Computed values

Ti substituting for Al at the (112)[1-10] symmetric tilt grain boundary in θ-CuAl2, 1.21 solute atoms per nm² by r2SCAN + Landauer transport (remark: this method missed its lab check on pure metals' clean boundaries; may include another fault beside the boundary; a lower structure may exist; may not be converged) → impurity-induced excess boundary resistance (resistance × area) 0.234 fΩ m², specific resistance (resistance × area) 0.822 fΩ m², mean probability of electron backscattering at the interface 45.0 %, area-normalized Landauer conductance 0.5472 ×10¹⁵ S/m²
Al-doped Σ5 (001) twist grain boundary of bcc Mo, substitutional at Mo site, 1.01 solute atoms/nm² by LAK + Landauer transport (remark: the same calculation in r2SCAN missed its lab check on pure metals' clean boundaries; may not be converged) → impurity-induced excess boundary resistance (resistance × area) 0.050 fΩ m², specific resistance (resistance × area) 1.23 fΩ m², mean probability of electron backscattering at the interface 59.6 %, area-normalized Landauer conductance 0.4828 ×10¹⁵ S/m²
Cu solute at the (11-22)[1-100] STGB in hcp Ru, substitutional at Ru site, 4.23 solute atoms/nm² by r2SCAN + Landauer transport (remark: this method missed its lab check on pure metals' clean boundaries; may not be converged) → impurity-induced excess boundary resistance (resistance × area) 0.195 fΩ m², specific resistance (resistance × area) 0.587 fΩ m², mean probability of electron backscattering at the interface 49.6 %, area-normalized Landauer conductance 0.8449 ×10¹⁵ S/m²
Mn substituting for Ni at the Σ3 (111)[1-10] symmetric tilt grain boundary in CsCl-type NiAl, 3.52 solute atoms per nm² by r2SCAN + Landauer transport (remark: this method missed its lab check on pure metals' clean boundaries; what a magnetic solute adds depends strongly on the functional; may not be converged) → impurity-induced excess boundary resistance (resistance × area) 0.361 fΩ m², specific resistance (resistance × area) 1.06 fΩ m², mean probability of electron backscattering at the interface 53.4 %, area-normalized Landauer conductance 0.5035 ×10¹⁵ S/m²